{"formula": "the aqueous cleavage of the Al-P bond of Al(OH)2(H2O)-PH2 (a cluster model of AlP) by acid hydrolysis with H3O⁺", "case": "3 further explicit waters, etchant at 1 mol/L, hydrolysis", "xc": "ωB97M-V/SMD//B3LYP-D4", "remark": "this method missed its lab check; includes the metal's uptake of water; the metal may hold too few waters", "reactant complex (RC) electronic energy relative to infinitely separated reactants [kJ/mol]": -77.4, "electronic energy of the first transition state relative to the separated reactants (2 H transfers) [kJ/mol]": -28.4, "electronic energy of the intermediate relative to the separated reactants (with the bond whole and no new group other than water on the metal) [kJ/mol]": -131.2, "second-step (Al–P bond scission) transition-state electronic energy relative to the reactants at infinite separation [kJ/mol]": -131.6, "electronic energy ΔE of the product complex referenced to the free reactants [kJ/mol]": -141.5}
{"formula": "quartz (SiO2)", "sg": "P3_221", "case": "aluminum atom occupying a silicon lattice site complexed with a tin atom occupying a silicon lattice site (Al_Si–Sn_Si), net spin 0 μB at charge -1 and 1 μB at charge -2", "xc": "HISS", "remark": "the same atoms are lower as another defect; the pair isn't bound at some charges; such values missed their lab check", "lattice relaxation energy in charge state -1, starting from the relaxed structure of charge state -2 [eV]": 2.18, "Huang–Rhys factor on the q = -1 potential energy surface, starting from the q = -2 structure": 92, "effective vibrational quantum ħΩ at charge -1 along the generalized coordinate Q between charge states -1 and -2 [meV]": 21, "lattice relaxation energy in charge state -2, starting from the relaxed structure of charge state -1 [eV]": 1.69, "Huang–Rhys factor on the q = -2 potential energy surface, starting from the q = -1 structure": 53, "effective vibrational quantum ħΩ at charge -2 along the generalized coordinate Q between charge states -1 and -2 [meV]": 27}
{"formula": "amorphous Hf2Si2O5N2", "case": "one N2 molecule, at one cell's bottleneck, in a ring of 1 Hf, 5 Si, 4 N and 2 O atoms, centred 2.15 Å from the nearest atom of the undisturbed glass, closest contact N to O 2.32 Å", "xc": "r2SCAN+rVV10", "remark": "a learned potential made the glass; for the intact gas, which may also react with the glass", "length of the activated jump [Å]": 4.3, "maximum net displacement of a glass atom in the jump over the barrier [Å]": 0.6, "energy barrier for that single jump from its higher-energy side at coarser settings [eV]": 0.68, "single-jump E_a from the more stable side (coarser settings) [eV]": 1.66}
{"formula": "adsorbed Zn cluster of size n = 2 on Cu(100)", "case": "unreacted with the surface", "xc": "RPBE", "remark": "the same calculation in r2SCAN+rVV10 missed its lab check", "energy of the heaped or upright form relative to the flat-lying form [eV]": 0.69}
{"formula": "3C-SiC", "sg": "F-43m", "case": "cobalt atom occupying a silicon lattice site (Co_Si), 3C polytype, charge 0, spin 1/2, about Cs symmetry, nucleus: C with 3 Si at 1.85 to 1.86 Å and 1 Co at 1.94 Å, 1.94 Å from the atom with the most spin", "xc": "DFT-HSE06", "isotropic HFCC for ¹³C [MHz]": 28.0, "dipolar ¹³C hyperfine coupling constant T (A∥ = a_iso + 2T) [MHz]": 12.4, "atomic spin population (Voronoi partitioning) [electrons]": 0.096, "spin-up minus spin-down s occupation in the atom's PAW sphere [electrons]": 0.005, "p-orbital spin population in the atom's PAW sphere [electrons]": 0.040}
{"formula": "bilayer of GaSe-type GaInS2 (S-In-Ga-S from the bottom) on PtSe2 in AbC BaaB stacking", "case": "sites lettered from the bottom, anions in capitals, strained to a common lattice", "xc": "optB86b-vdW", "remark": "not checked against measurements; sensitive to the choice of valence shells", "energy relative to AbC AccA stacking [meV per unit cell]": 1.21, "interlayer spacing d (between the facing atomic planes) [Å]": 2.972}
{"formula": "a single Mg adatom at a B step (with a triangular microfacet) of Mg(0001)", "xc": "transition-state theory on RPBE with r2SCAN+rVV10's prefactor", "remark": "the same calculation in r2SCAN+rVV10 missed its lab check on barriers; the prefactor is assumed, and may be tenfold off; only a scale, as the barrier is under 3 kT", "rate constant k(25 °C) per path for descent of the step by the exchange mechanism [s⁻¹]": 1.1e+12, "rate constant k(100 °C) per path for descent of the step by the exchange mechanism [s⁻¹]": 1.2e+12, "rate constant k(250 °C) per path for descent of the step by the exchange mechanism [s⁻¹]": 1.3e+12, "rate constant k(400 °C) per path for descent of the step by the exchange mechanism [s⁻¹]": 1.4e+12}
{"formula": "bare, unpassivated (100) MgO", "case": "C atom (in C5HF6O2; bonded to 3 F and C; one of 2 alike) of reacted hexafluoroacetylacetone (enol) (split into C5HF6O2 (on Mg) and H (on O)), coverage 0.71 per nm²", "xc": "PBEsol ΔSCF on r2SCAN+rVV10 geometries", "remark": "not checked against measurements; other products may be lower; less sure, as electrons probably drifted into a level that the hole pulls down", "core-level C 1s binding-energy shift relative to C bonded to 3 F and C in gaseous Hhfac, a mean over 2 such atoms [eV]": -1.79}
{"formula": "clean m-ZrO2(-111)", "case": "Cl atom (bonded to 2 Zr of the surface) of reacted GeCl4 (split into Cl3Ge (on O and Zr) and Cl (on Zr)), coverage 0.75 per nm²", "xc": "PBEsol ΔSCF on r2SCAN+rVV10 geometries", "remark": "its lab check passed, but had no case like this; other products may be lower", "Cl 2p3/2 core-level binding energy (CLBE, from the surface's pre-adsorption vacuum level, aligned to one measured peak) [eV]": 203.36}
{"formula": "aqueous conversion of [VF3(OH)(H2O)2]⁻ (distorted octahedral, triplet) to [VF3(OH)(H2O)]⁻ (trigonal bipyramidal, triplet)", "case": "balanced by liquid water", "xc": "LC-ωPBE-D3(BJ)/SMD//B3LYP-D4 with no outer waters", "remark": "not checked against measurements", "ΔG⦵ at 25 °C [kJ/mol]": -9.9}
{"formula": "bare tungsten (110) substrate", "case": "band of the symmetric W-C stretch of C bonded to O and three W (mixed with the skeletal bend at C bonded to O and three W; one mode per cell) at the reacting site after the step Ru(dmbd)(CO)3 → Ru(dmbd)(CO)2* + CO* (dmbd = 2,3-dimethylbutadiene), 1.1 nm² cell", "xc": "rev-vdW-DF2", "remark": "the product may have lower forms", "average length of the stretching bonds [Å]": 2.149}
{"formula": "amorphous In-Ga-Zn oxide (In:Ga:Zn = 1:4:1)", "case": "Zn atom (bonded to 5 O; 3.09 Å from the defect) at an O vacancy (charge 0; the missing O was bonded to 2 Ga; nearest metals Ga at 1.7 Å, Ga at 1.7 Å, Zn at 2.7 Å, Ga at 2.9 Å and Zn at 3.1 Å)", "xc": "LAK on r2SCAN geometries", "remark": "such values missed their lab check; a learned potential made the glass; the sign means little, as η is near 1", "⁶⁷Zn C_Q [MHz]": -9.2}
{"formula": "cubic Y2O3", "sg": "Ia-3", "case": "aluminum atom occupying an yttrium lattice site complexed with a nitrogen atom occupying an oxygen lattice site (Al_Y–N_O), in its lowest form at each charge", "xc": "DD-r2SCAN", "remark": "the supercell may bias an open shell's anisotropy; not checked against measurements", "algebraically smallest eigenvalue of P_ij, the elastic dipole tensor, in the 0 charge state (positive if the crystal expands) [eV]": -12.4, "middle principal value of the elastic dipole tensor P_ij at q = 0 (positive = expands the crystal) [eV]": -9.8, "elastic dipole tensor, max. principal value (q = 0, > 0 for expansion) [eV]": -7.6}
{"formula": "C2H4* → 2 CH2* on Rh(100)", "xc": "harmonic transition-state theory on r2SCAN+rVV10//rev-vdW-DF2", "remark": "the same calculation in rev-vdW-DF2 missed its lab check on barriers", "log10 of the forward rate constant in s⁻¹ at 200 °C": 1.1, "log10 of the forward rate constant in s⁻¹ at 300 °C": 3.1, "log10 of the forward rate constant in s⁻¹ at 400 °C": 4.5, "log10 of the backward rate constant in site⁻¹ s⁻¹ at 300 °C and unit coverages": 1.1, "log10 of the reaction probability per gas-surface collision at 300 °C": 0.0}
{"formula": "zinc blende SiGe", "case": "fluorine interstitial complexed with an oxygen interstitial (F_i–O_i), an ordered alloy, charge +1, Cs symmetry, local vibrational mode: the 2nd highest of 5, mainly a stretch of Si-F", "xc": "PBEsol at r2SCAN's lattice", "ω_harm (64-site cell, 1 k-point) [cm⁻¹]": 649}
{"formula": "GaAs", "case": "zinc atom occupying a gallium lattice site complexed with a gallium-site vacancy (Zn_Ga–V_Ga), net spin 1 μB at charge -1 and 0 μB at charge -2", "xc": "DFT-r2SCAN", "remark": "the same atoms are lower as another defect; the spin is unsure; the pair isn't bound at some charges", "ΔQ in the one-dimensional configuration coordinate diagram (-1/-2) [amu^½ Å]": 8.55, "maximum ionic displacement between the -1 and -2 charge states [Å]": 0.75}
{"formula": "cubic BN", "case": "Cu on B's site, charge -1, spin 1/2, about Cs symmetry, nucleus: B with 4 N at 1.49 to 1.58 Å, 2.6 Å from the atom with the most spin", "xc": "r2SCAN on HSE06 geometries", "e²qQ/h for ¹¹B [MHz]": -0.69, "atomic spin population (Voronoi partitioning) [electrons]": -0.001}
{"formula": "Al2O3/Al0.25Ga0.75N(0001)", "case": "Al atom (bonded to 3 N at 1.87 to 1.89 Å and 1 S at 2.24 Å; bonded to the added S; 1.7 Å into the Al0.25Ga0.75N from the interface at the N face (000-1) of Al0.25Ga0.75N) at an N dangling bond (backed by two Ga and one Al) with S in place of the N (charge 0; 0.6 Å into the Al0.25Ga0.75N from the interface at the N face (000-1) of Al0.25Ga0.75N) in a stack", "xc": "PBEsol ΔSCF on HSE06 geometries", "remark": "atoms' shifts narrowly missed their lab check; one small model of the interface; the glass has partly ordered; the frozen core made Al's shifts 12% off in test molecules", "Al 2p core-level shift relative to the mean binding energy inside defect-free Al0.25Ga0.75N [eV]": 0.18, "Al 2p core-level shift in the initial-state approximation, relative to the average for atoms inside the Al0.25Ga0.75N in the absence of the defect [eV]": 0.20, "core-hole relaxation part of the Al 2p chemical shift with respect to the mean line inside the defect-free Al0.25Ga0.75N [eV]": -0.02}
{"formula": "(-111) facet of monoclinic HfO2 hydroxylated to 2.3 terminal and 2.3 bridging OH sites per nm²", "case": "band of the Hf-O stretch of OH bonded to two Hf (mixed with the Hf-F stretch of F bonded to Hf and W; the higher in wavenumber of 2 such; one mode per cell) at the reacting site after the step O-H* + WF6 → O-WF5* + HF, 1.3 nm² cell", "xc": "r2SCAN+rVV10", "remark": "other bonds also changed, which the equation doesn't show; the product may have lower forms; less sure, as it couples to atoms that were held", "assigned motion's contribution to the vibrational band [%]": 69}
{"formula": "bare, unpassivated (110) InP", "case": "Cl atom (in Cl3Si; bonded to Si; one of 3 alike) of reacted SiCl4 (split into Cl3Si (on P) and Cl (on In)), coverage 0.68 per nm²", "xc": "r2SCAN+rVV10", "remark": "other products may be lower", "interatomic distance between bonded Cl and Si atoms [Å]": 2.07, "perpendicular height above the outermost heavy atom of the adsorbate-free substrate [Å]": 1.6}
{"formula": "Ni2Si", "sg": "Pnma", "case": "iridium atom occupying a silicon lattice site (Ir_Si), rich limits set by the pure elements or spontaneous vacancies, ignoring other compounds", "xc": "RPBE on r2SCAN geometries", "remark": "not checked against measurements", "dissolution energy of Ir from bulk Ir (Ni-rich) [eV]": 0.86, "dissolution energy of Ir from bulk Ir (Si-rich) [eV]": 2.40}
{"formula": "alpha-Al2O3", "case": "niobium atom occupying an aluminum lattice site (Nb_Al), charge -1, spin 3/2, about C3 symmetry, nucleus: O with 3 Al at 1.79 to 1.93 Å and 1 Nb at 2.11 Å, 2.11 Å from the atom with the most spin, mean of 3 alike", "xc": "PBEsol on HSE06 geometries", "¹⁷O isotropic hyperfine coupling constant [MHz]": 0.61, "axial component of the ¹⁷O hyperfine tensor, (A∥ − A_iso)/2 [MHz]": 1.81, "e²qQ/h for ¹⁷O [MHz]": 2.01, "atomic spin population (Voronoi partitioning) [electrons]": 0.125}
{"formula": "As-doped 2H-MoTe2 (P63/mmc) with 1% of Te sites substituted (2.6×10²⁰ cm⁻³)", "case": "bulk layered crystal, periodic array of neutral dopants, at the undoped r2SCAN+rVV10 lattice, no spin-orbit coupling", "xc": "LAK on r2SCAN+rVV10 geometries", "remark": "the same calculation in HSE06 missed its lab check; the sampled k-points may miss some valleys", "optical effective mass for the same hole doping modelled by a uniform neutralising background instead of dopants [m₀]": 1.14, "unscreened plasma frequency ħω_p (undoped host, same hole density, compensating jellium) [eV]": 0.561}
{"formula": "CHCCHCC(ad) → CCCHCC(ad) + H(ad) on Al/Co-terminated CoAl(110) precovered with 3.3 × 10¹⁴ I atoms/cm²", "case": "0.91 nm² cell", "xc": "r2SCAN+rVV10//rev-vdW-DF2", "remark": "the same calculation in rev-vdW-DF2 missed its lab check on clean surfaces' barriers; the barrier may be too high, as the path starts above the reactants' lowest state; the slab's lower magnetic state isn't used", "energy barrier for the surface reaction from the adsorbed initial state [eV]": 1.31, "reverse E_a relative to isolated adsorbed products [eV]": 1.15, "change in apparent activation energy relative to the clean surface, both measured from the gas phase [eV]": 1.11}
{"formula": "Ca-doped antipolar orthorhombic Pbca Hf0.5Zr0.5O2 with 6.25% Ca on the cation sites and 3.12% charge-compensating O vacancies on the O sites", "case": "clamped to the polar phase's (001) plane at -2% biaxial strain, in its own lowest orientation, one quasi-random Hf15Zr15Ca2O62 cell", "xc": "DFT (LDA)", "remark": "not checked against measurements", "pseudocubic lattice parameter, shortest axis [Å]": 4.902, "intermediate edge length of the pseudocubic cell [Å]": 5.097, "max(a_pc, b_pc, c_pc) [Å]": 5.222}
{"formula": "interstitial H in amorphous In-Ga oxide (In:Ga = 1:1)", "case": "180-atom sample no. 7", "xc": "HISS + transition-state theory with r2SCAN prefactors", "remark": "a learned potential made the glass; the activation energy is too high, to judge by measurements", "log10 of the diffusion pre-exponential factor D_0 in cm²/s, charge state +1, 100 to 400 °C": -1.1}
{"formula": "non-crystalline In–Ga–Zn oxide with [In]:[Ga]:[Zn] = 1:3:2", "case": "O atom (neighbours Ga at 1.88 Å (which has 5 O), Ga at 1.92 Å (5 O), Ga at 1.93 Å (5 O), In at 2.39 Å (6 O)), defect-free, quenched sample 8, 1 eV broadening, energy scale calibrated to ZnO's measured peak", "xc": "LAK with a full core hole on r2SCAN geometries", "remark": "not checked against measurements; a learned potential made the glass", "O K-edge XANES peak height (absolute cross section, peak 1 of 3) [Mb]": 1.19, "O K-edge XANES peak height (absolute cross section, 2nd of 3 peaks) [Mb]": 0.63, "O K-edge XANES intensity at the top of peak 3 of 3 (as a cross section) [Mb]": 0.83}
{"formula": "non-crystalline InGaZnO4 carrying 6.9 OH per nm² of surface", "case": "surface O atom (bonded to Ga and In, and to Hf of the adsorbate; 0.3 Å below the adsorbate-free surface's top heavy atom) beside the adsorbed product of the step O-Hf(NEtMe)3* + H2O → O-Hf(NEtMe)2(OH)* + HNEtMe (earlier: Hf(NEtMe)4 binds at O-H and loses NEtMe as HNEtMe), coverage 0.86 per nm²", "xc": "r2SCAN on r2SCAN+rVV10 geometries", "remark": "one small patch, and a learned potential made the glass; the surface is metastable, as it has a lower form; the product may have lower forms", "atoms-in-molecules (AIM) charge on O in the ground state [e]": -1.27, "final-state partial charge on O from Bader analysis, including the charge of the core hole [e]": -0.78}
{"formula": "pristine (0001) facet of β-phase Si3N4", "case": "surface Si atom (bonded to 3 N, and to N of the adsorbate; 0.2 Å below the adsorbate-free surface's top heavy atom) beside intact adsorbed SiMe3(NHSiMe3), coverage 0.67 per nm²", "xc": "r2SCAN+rVV10", "remark": "the surface is metastable, as it has a lower form; at best metastable, as a reacted form is lower", "min. Si-N bond distance [Å]": 1.63, "maximum bond distance r_max(Si–N) [Å]": 1.82, "Si(surface)-N(adsorbate) bond distance [Å]": 1.89}
{"formula": "amorphous HfOF2", "case": "reaction Hf* + 4 F* + Ga(NMe2)3(g) → Hf vacancy + HfF3(NMe2)(g) + GaF(NMe2)2(g) at a top Hf atom (originally bonded to 6 F), 1.39 nm² cell", "xc": "r2SCAN+rVV10", "remark": "this method missed its lab check on which materials etch; one site of one small amorphous model", "total reaction energy per atom removed [eV]": 3.32}
{"formula": "non-crystalline In–Ga–Zn oxide with [In]:[Ga]:[Zn] = 2:3:1", "case": "Ga atom (bonded to 4 O; 3.55 Å from the defect) at an O vacancy holding one H (charge +1; as H on metal; the missing O was bonded to 2 In and 2 Ga; nearest metals Ga at 1.9 Å, In at 2.3 Å, Ga at 2.5 Å, In at 2.8 Å and Ga at 3.6 Å)", "xc": "HSE06 on r2SCAN geometries", "remark": "such values missed their lab check; a learned potential made the glass", "⁷¹Ga C_Q [MHz]": -18.2}
{"formula": "AlN", "case": "antimony atom occupying a nitrogen lattice site (Sb_N), net spin 2 μB at charge +2 and 1 μB at charge +1", "xc": "DFT-r2SCAN", "remark": "the spin is unsure; from an extrapolated curve; such barriers missed their lab check, and real ones can be far lower", "classical hole trapping barrier from configuration-coordinate potential energy curves, defect charge +1 before capture [eV]": 0.06}